[r²SCAN] La-Cu-Au-Al compound La2CuAu2Al5 in #72: formation enthalpy = -0.68 eV/atom
[HSE06] barium strontium hafnium oxide BaSrHf2O6 in #63: computed band gap E_g = 5.42 eV
[r2SCAN+U] NaPdCrF6 in P42nm: mean atomic volume = 12.8 Å³ per atom
[r2SCAN+rVV10] LiIn2PS2 in #119: theoretical density = 3.92 g cm⁻³, energy relative to the most stable decomposition products = 13 meV/atom, atomization energy per atom = 3.62 eV/atom
[r²SCAN] Hf-Mn compound HfMn in #221: net magnetic moment μ = 1.19 Bohr magnetons per atom
[r²SCAN] Sr2RhO4 (distrontium rhodate) in #139: formation enthalpy = -2.21 eV/atom
[r2SCAN+rVV10] silver copper sulfide AgCu3S5 in #160: theoretical density = 4.74 g cm⁻³, energy relative to the most stable decomposition products = 43 meV/atom, atomization energy per atom = 3.62 eV/atom, DOS at E_F = 0.35 per eV per atom
[PBE] BaCr(BO3)(CO3) in #161: theoretical density = 4.11 g cm⁻³, energy relative to the most stable decomposition products = 55 meV/atom, atomization energy per atom = 6.07 eV/atom
[r²SCAN] beryllium aluminum boride BeAlB in #216: theoretical density = 2.56 g cm⁻³, energy relative to the most stable decomposition products = -31 meV/atom, atomization energy per atom = 4.61 eV/atom, DOS at E_F = 0.01 per eV per atom
[r²SCAN] vanadium tungsten boride VWB in #62: formation enthalpy = -0.53 eV/atom
[HSE06] SiONH in #9: computed band gap E_g = 6.51 eV
[r²SCAN] Zr-In compound Zr2In in #194: net magnetic moment μ = 0.00 Bohr magnetons per atom
[PBEsol] Sc-Mg-Pd-Cu compound ScMgPdCu in #129: mean atomic volume = 16.3 Å³ per atom
[r²SCAN] Lu3PtAu2In3 in P-62m: formation enthalpy = -0.90 eV/atom
[r²SCAN] technetium manganese arsenide TcMnAs in #189: net magnetic moment μ = 1.29 Bohr magnetons per atom
[r2SCAN+U] calcium molybdenum chloride Ca2MoCl6 in #74: net magnetic moment μ = 0.00 Bohr magnetons per atom
[r²SCAN] Zr2FeH5 in Cmcm: net magnetic moment μ = 0.00 Bohr magnetons per atom
[r²SCAN] Ni3Sn2 in Pnma: net magnetic moment μ = 0.00 Bohr magnetons per atom
[r²SCAN] potassium bismuth fluoride KBiF4 in #11: theoretical density = 5.91 g cm⁻³, energy relative to the most stable decomposition products = 23 meV/atom, atomization energy per atom = 3.88 eV/atom
[HSE06] LiCoO2 in C2: computed direct gap E_g^dir = 1.70 eV
[HSEsol] MgZn2BeTe4 in Pm: computed band gap E_g = 2.53 eV
[PBE] hafnium tantalum iridium germanide HfTa2IrGe in #129: net magnetic moment μ = 0.00 Bohr magnetons per atom
[PBE+U] Ba2CoSbO6 in #15: mean atomic volume = 13.8 Å³ per atom
[PBE] ThCr2Si2-type SmIr2Si2: theoretical density = 11.57 g cm⁻³, energy relative to the most stable decomposition products = -97 meV/atom, DOS at E_F = 0.42 per eV per atom
[HSE06] α-rubidium azide in #140: computed direct gap E_g^dir = 5.60 eV
[r²SCAN] KMnNi2P2 in P-3m1 (remark: the magnetic order is undecided): net magnetic moment μ = 0.00 Bohr magnetons per atom
[DD-r2SCANH with spin-orbit coupling] rubidium strontium yttrium fluoride RbSrYF6 in #174: computed band gap E_g = 12.32 eV
[r²SCAN] hafnium tantalum oxide Hf2Ta2O9 in #2: computed band gap E_g = 3.46 eV
[r²SCAN] Co2Ni in R-3m: net magnetic moment μ = 1.43 Bohr magnetons per atom
[r2SCAN+D4] N2S3Cl2 (thiodithiazyl dichloride) in #4: formation enthalpy = 0.18 eV/atom
[r²SCAN] zirconium chromium phosphide ZrCr4P2 in #136: highest magnetic moment on any atom = 2.00 Bohr magnetons, magnetization = 0.00 T, modulus of the electron spin polarization P(E_F) = 0.0 %, E(lowest non-FM order) − E(FM) = -143 meV per magnetic atom
[PBE] KHf2O3N in Cmcm: formation enthalpy = -2.58 eV/atom